Calculated properties

unsupported (010) nanosheet comprising 6 cationic layers of orthorhombic Pca21-Hf0.5Zr0.5O2, polar axis c, Hf and Zr in alternate planes, 2×1 cell, bare, doped with 1 Si for Hf per 53 Å² cell, dopants in the outermost cation layer by LDA on r²SCAN+rVV10 geometries (remark: the same calculation in r2SCAN+rVV10 missed its lab check) → dopant segregation energy referenced to the film's central layers (negative when segregation is favoured) -0.940 eV per Si